Computed values

Crystal	Space group	Theory	Result
C10H6Te2	P-1, no. 2	r2SCAN+rVV10	5p-projected electron count per Te site in the occupied bands 3.7; occupied Te 5p band center relative to the valence band maximum -2.72 eV
C15H17BrN2O4	P21	r2SCAN+rVV10	E above hull 196 meV atom⁻¹; cohesive energy (E_coh) 4.84 eV atom⁻¹; mass density 1.62 g/cm^3